| Compound | Case | Method | Remark | ΔQ relative to W self-diffusion (ΔE_m − E_b, vacancy mechanism, E_b > 0 for attraction) [eV] |
|---|---|---|---|---|
| W-site Au in amorphous W36Si14N50 | site-averaged | RPBE on r2SCAN geometries | not checked against measurements; a learned potential made the glass; some hops differ from the host atom's; only 1 site gave a value; sites were chosen for an easy hop of the host's atom | -0.67 |